Simulation summary

* pristine Ru(0001) compared to a-HfO2 with a surface OH density of 6.7 per nm², initial uptake of (cyclopentadienyl)tris(dimethylamido)hafnium after the inhibitor acetylacetone (enol) (100 Pa; a layer with a one-molecule gap in each cell wherever it stays), p_precursor = 10 Pa: transition-state theory on rev-vdW-DF2//r2SCAN+rVV10 (no better than guessing on published processes) (remark: this method missed its lab check on sticking probabilities; first steps on ideal surfaces, not a film's selectivity; one patch of a glass that a learned potential made; this approach missed its lab check on selectivity; uptake on HfO2 is rough) log10(R_Ru(0001)/R_HfO2) for uptake at 150 °C 17.4, log10(R_Ru(0001)/R_HfO2) for uptake at 250 °C 13.6